First-principles data

- ZnInGaO₄ (R3m), Fe on the In site (Fe_{In}), ordered structure, neutral charge state, 5 unpaired electrons, defect concentration 1×10²⁰ cm⁻³: PBEsol (partly with r2SCAN force constants) + T-matrix and Boltzmann transport (remark: the same calculation in r2SCAN missed its lab check; leaves out scattering by the defect's spin or reorientation; the real, disordered material conducts heat much less well) mean phonon-defect scattering rate at 1.5 THz (force-constant perturbation only) 0.39 ns⁻¹
- Ge, substitutional Ir (Ir_{Ge}), -1 charge state, 1 × 10²⁰ defects per cm³, excluding phonon scattering by free carriers: HSE06 (partly with r2SCAN force constants) + T-matrix and Boltzmann transport (remark: the same calculation in r2SCAN missed its lab check on dopants that give free carriers; rough, as its electronic state depends on the k-points; rough, as an atom is too loosely held to be harmonic; the force constants are rough) mean phonon-defect scattering rate at 0.5 THz (force-constant perturbation only) 26 ns⁻¹, mean phonon-defect scattering rate at 1 THz (force-constant perturbation only) 60 ns⁻¹, mean phonon-defect scattering rate at 1.5 THz (force-constant perturbation only) 24 ns⁻¹, mean phonon-defect scattering rate at 2 THz (force-constant perturbation only) 41 ns⁻¹, mean phonon-defect scattering rate at 3 THz (force-constant perturbation only) 62 ns⁻¹, mean phonon-defect scattering rate at 4 THz (force-constant perturbation only) 17 ns⁻¹
- zinc-blende GeSi (F-43m), Ag on Ge's site, ordered model, charge -1, no free-carrier scattering, 1e20 defects/cm³: r2SCAN + T-matrix and Boltzmann transport (remark: this method missed its lab check on dopants that give free carriers; rough, as its electronic state depends on the k-points; the real, disordered material conducts heat much less well; sensitive to a small gap between the defect's levels) mean phonon-defect scattering rate at 0.5 THz (force-constant perturbation only) 0.15 ns⁻¹, mean phonon-defect scattering rate at 1 THz (force-constant perturbation only) 3.3 ns⁻¹, mean phonon-defect scattering rate at 1.5 THz (force-constant perturbation only) 38 ns⁻¹, mean phonon-defect scattering rate at 2 THz (force-constant perturbation only) 220 ns⁻¹, mean phonon-defect scattering rate at 3 THz (force-constant perturbation only) 93 ns⁻¹, mean phonon-defect scattering rate at 4 THz (force-constant perturbation only) 70 ns⁻¹
- beta-Si3N4 (P63/m), Zn on Si's site, neutral, 2 unpaired electrons, 1e20 defects/cm³: r2SCAN + T-matrix and Boltzmann transport (remark: this method missed its lab check; leaves out scattering by the defect's spin or reorientation; this method makes the pure crystal's conductivity far too high; the force constants are rough; sensitive to a small gap between the defect's levels) mean phonon-defect scattering rate at 2 THz (force-constant perturbation only) 2.2 ns⁻¹, mean phonon-defect scattering rate at 3 THz (force-constant perturbation only) 28 ns⁻¹, mean phonon-defect scattering rate at 4 THz (force-constant perturbation only) 37 ns⁻¹, mean phonon-defect scattering rate at 6 THz (force-constant perturbation only) 230 ns⁻¹, mean phonon-defect scattering rate at 8 THz (force-constant perturbation only) 210 ns⁻¹, mean phonon-defect scattering rate at 12 THz (force-constant perturbation only) 150 ns⁻¹
- tetragonal GeO₂, W on the Ge site (W_{Ge}), +2 charge state, 1 × 10²⁰ defects per cm³, excluding phonon scattering by free carriers: r2SCAN + T-matrix and Boltzmann transport (remark: this method missed its lab check on dopants that give free carriers; the defect's scattering is probably a little low) mean phonon-defect scattering rate at 1.5 THz (force-constant perturbation only) 0.85 ns⁻¹, mean phonon-defect scattering rate at 2 THz (force-constant perturbation only) 110 ns⁻¹, mean phonon-defect scattering rate at 3 THz (force-constant perturbation only) 10 ns⁻¹, mean phonon-defect scattering rate at 4 THz (force-constant perturbation only) 44 ns⁻¹, mean phonon-defect scattering rate at 6 THz (force-constant perturbation only) 77 ns⁻¹, mean phonon-defect scattering rate at 8 THz (force-constant perturbation only) 69 ns⁻¹
- 3C-SiC (F-43m), F on C's site, charge +2, 1 unpaired electron, no free-carrier scattering, 1e20 defects/cm³: PBEsol (partly with r2SCAN force constants) + T-matrix and Boltzmann transport (remark: the same calculation in r2SCAN missed its lab check on dopants that give free carriers; the defect's scattering is probably a little low; leaves out scattering by the defect's spin or reorientation; from a small supercell, whose images affect the defect strongly; rough, as an atom is too loosely held to be harmonic) mean phonon-defect scattering rate at 2 THz (force-constant perturbation only) 2.6 ns⁻¹, mean phonon-defect scattering rate at 3 THz (force-constant perturbation only) 86 ns⁻¹, mean phonon-defect scattering rate at 4 THz (force-constant perturbation only) 150 ns⁻¹, mean phonon-defect scattering rate at 6 THz (force-constant perturbation only) 55 ns⁻¹, mean phonon-defect scattering rate at 8 THz (force-constant perturbation only) 140 ns⁻¹, mean phonon-defect scattering rate at 12 THz (force-constant perturbation only) 93 ns⁻¹
- monoclinic HfO2 (P21/c), As on O's site, threefold O site, charge +1, As relaxed off the site, like an interstitial beside a vacancy, no free-carrier scattering, 1e20 defects/cm³: HSE06 (partly with r2SCAN force constants) + T-matrix and Boltzmann transport (remark: the same calculation in r2SCAN missed its lab check on dopants that give free carriers; the defect's scattering is probably a little low; the host's anharmonic force constants fit less well than usual) mean phonon-defect scattering rate at 1.5 THz (force-constant perturbation only) 14 ns⁻¹, mean phonon-defect scattering rate at 2 THz (force-constant perturbation only) 60 ns⁻¹, mean phonon-defect scattering rate at 3 THz (force-constant perturbation only) 83 ns⁻¹, mean phonon-defect scattering rate at 4 THz (force-constant perturbation only) 93 ns⁻¹, mean phonon-defect scattering rate at 6 THz (force-constant perturbation only) 140 ns⁻¹, mean phonon-defect scattering rate at 8 THz (force-constant perturbation only) 130 ns⁻¹
- AlAs, F in an interstitial position (Fᵢ), -1 charge state, 1 × 10²⁰ defects per cm³, excluding phonon scattering by free carriers: r2SCAN + T-matrix and Boltzmann transport (remark: this method missed its lab check on dopants that give free carriers; the defect's scattering is probably a little low) mean phonon-defect scattering rate at 0.5 THz (force-constant perturbation only) 0.016 ns⁻¹, mean phonon-defect scattering rate at 1 THz (force-constant perturbation only) 0.28 ns⁻¹, mean phonon-defect scattering rate at 1.5 THz (force-constant perturbation only) 1.8 ns⁻¹, mean phonon-defect scattering rate at 2 THz (force-constant perturbation only) 9.2 ns⁻¹, mean phonon-defect scattering rate at 3 THz (force-constant perturbation only) 57 ns⁻¹, mean phonon-defect scattering rate at 4 THz (force-constant perturbation only) 45 ns⁻¹
- InP, Cr on the In site (Cr_{In}), defect conc. 1E20/cm³, zero charge, 3 unpaired e⁻: HSE06 (partly with r2SCAN force constants) + T-matrix and Boltzmann transport (remark: the same calculation in r2SCAN missed its lab check; leaves out scattering by the defect's spin or reorientation; rough, as its electronic state depends on the k-points; rough, as an atom is too loosely held to be harmonic) mean phonon-defect scattering rate at 0.5 THz (force-constant perturbation only) 45 ns⁻¹, mean phonon-defect scattering rate at 1 THz (force-constant perturbation only) 210 ns⁻¹, mean phonon-defect scattering rate at 1.5 THz (force-constant perturbation only) 51 ns⁻¹, mean phonon-defect scattering rate at 2 THz (force-constant perturbation only) 37 ns⁻¹, mean phonon-defect scattering rate at 3 THz (force-constant perturbation only) 21 ns⁻¹